First-principles data

V3Cr (Immm) was studied in DFT (PBEsol), where its wavenumber of the lowest-lying optical phonon at the Brillouin zone centre (negative if imaginary) equals 231.6 cm-1.
Hf2Cr3Mn (R-3m) was studied in DFT (PBEsol), where its wavenumber of the lowest-lying optical phonon at the Brillouin zone centre (negative if imaginary) equals 160.8 cm-1.
Within DFT (r2SCAN), ordered RbCd0.5Hg0.5Sb (P-6m2) is found to have a wavenumber of the lowest-lying optical phonon at the Brillouin zone centre (negative if imaginary) of 28.40 cm-1.
Within MACE-MPA-0 (machine-learned potential), TiAu2 (I4/mmm) ((100) biaxial strain, ε = +1.2%) is found to have a wavenumber of the lowest-lying optical phonon at the Brillouin zone centre (negative if imaginary) of 107.7 cm-1.
ScInN2 (R-3m) was studied in DFT (PBEsol), where its wavenumber of the lowest-lying optical phonon at the Brillouin zone centre (negative if imaginary) equals 133.2 cm-1, its average high-frequency dielectric constant equals 9.050, its polarization-averaged long-wavelength refractive index equals 3.008 and its optical birefringence (extraordinary minus ordinary) equals -0.087.
Pt2AgB (P-3m1) was studied in SevenNet-0 (machine-learned potential), where its wavenumber of the lowest-lying optical phonon at the Brillouin zone centre (negative if imaginary) equals 70.45 cm-1.
Within DFT (PBEsol), BeZnTe2 (P3m1) (-2.25% biaxial strain in the (0001) plane) is found to have a wavenumber of the lowest-lying optical phonon at the Brillouin zone centre (negative if imaginary) of 50.95 cm-1, an orientation-averaged phonon thermal conductivity at room temperature of 21.41 W/mK, a basal-plane (⊥ c) lattice thermal conductivity at room temperature of 23.19 W/mK, a c-axis lattice thermal conductivity at room temperature of 17.84 W/mK and a mean κ_lat of the monoisotopic crystal at room temperature of 23.30 W/mK.
RbScZnBr6 (P312) was studied in DFT (PBEsol), where its wavenumber of the lowest-lying optical phonon at the Brillouin zone centre (negative if imaginary) equals 40.58 cm-1, its average high-frequency dielectric constant equals 3.423, its polarization-averaged long-wavelength refractive index equals 1.850 and its optical birefringence (extraordinary minus ordinary) equals -0.223.
Within HISS, Bi2O2Se (I4/mmm) ((100) biaxial strain, ε∥ = +3%, ε⊥ = 0) is found to have a wavenumber of the lowest-lying optical phonon at the Brillouin zone centre (negative if imaginary) of -71.28 cm-1.
Within rVV10, AgBrCl (P21/m) (uniaxial [010] strain of -1%) is found to have a wavenumber of the lowest-lying optical phonon at the Brillouin zone centre (negative if imaginary) of 29.75 cm-1.
W2RuPt (I4/mmm) was studied in DFT (PBEsol), where its wavenumber of the lowest-lying optical phonon at the Brillouin zone centre (negative if imaginary) equals 129.3 cm-1, its basal-plane resistivity due to electron-phonon scattering at room temperature equals 8.758 μΩ-cm, its e-ph resistivity at room temperature (I ∥ c) equals 11.05 μΩ-cm, its total EPC strength λ equals 0.364 and its electron mean free path (EMFP) at room temperature equals 11.32 nm.
Within hybrid DFT (HSE06), FeNi2MgN (P4/mmm) is found to have a wavenumber of the lowest-lying optical phonon at the Brillouin zone centre (negative if imaginary) of 134.3 cm-1.
Ni5Ge (Cmmm) was studied in DFT (PBEsol), where its wavenumber of the lowest-lying optical phonon at the Brillouin zone centre (negative if imaginary) equals 165.2 cm-1.
CsAgAsCl6 (C2) was studied in DFT (PBEsol), where its wavenumber of the lowest-lying optical phonon at the Brillouin zone centre (negative if imaginary) equals 25.51 cm-1.
Within DFT (PBEsol), CoPt3 (C2/m) ((001) biaxial strain, ε∥ = +3.6%, ε⊥ = 0) is found to have a wavenumber of the lowest-lying optical phonon at the Brillouin zone centre (negative if imaginary) of 71.41 cm-1.
Kr (Pm-3n) was studied in rVV10, where its wavenumber of the lowest-lying optical phonon at the Brillouin zone centre (negative if imaginary) equals 12.10 cm-1.
Within MACE-MPA-0 (machine-learned potential), Mg3BN3 (P4/mmm) is found to have a wavenumber of the lowest-lying optical phonon at the Brillouin zone centre (negative if imaginary) of 131.8 cm-1.
Within AM05, γ-Si3N4 (Fd-3m) ((111) biaxial strain, ε = +3%) is found to have a wavenumber of the lowest-lying optical phonon at the Brillouin zone centre (negative if imaginary) of 292.5 cm-1.
Within DFT (PBEsol), RuPdZnGa (Pmmm) is found to have a wavenumber of the lowest-lying optical phonon at the Brillouin zone centre (negative if imaginary) of 107.1 cm-1, a total EPC strength λ of 0.155 and an electron mean free path (EMFP) at room temperature of 18.92 nm.
KLiSe (P4/nmm) (external pressure of 3 GPa) was studied in DFT (PBEsol), where its wavenumber of the lowest-lying optical phonon at the Brillouin zone centre (negative if imaginary) equals 96.77 cm-1, its orientation-averaged phonon thermal conductivity at room temperature equals 6.162 W/mK, its basal-plane (⊥ c) lattice thermal conductivity at room temperature equals 7.334 W/mK, its c-axis lattice thermal conductivity at room temperature equals 3.819 W/mK and its mean κ_lat of the monoisotopic crystal at room temperature equals 6.686 W/mK.
La2RhCuC (P4/mmm) was studied in vdW-DF2, where its wavenumber of the lowest-lying optical phonon at the Brillouin zone centre (negative if imaginary) equals 54.75 cm-1.
TiMnSb (P4/nmm) was studied in hybrid DFT (HSE06), where its wavenumber of the lowest-lying optical phonon at the Brillouin zone centre (negative if imaginary) equals 115.6 cm-1.
BaAl2Ge2O8 (P-3) was studied in rigid-ion Morse (force field), where its wavenumber of the lowest-lying optical phonon at the Brillouin zone centre (negative if imaginary) equals 91.23 cm-1.
SrCu3O4 (Cmmm) (-1.5% uniaxial deformation along [010], cell otherwise fixed) was studied in DFT (r2SCAN), where its wavenumber of the lowest-lying optical phonon at the Brillouin zone centre (negative if imaginary) equals 119.6 cm-1.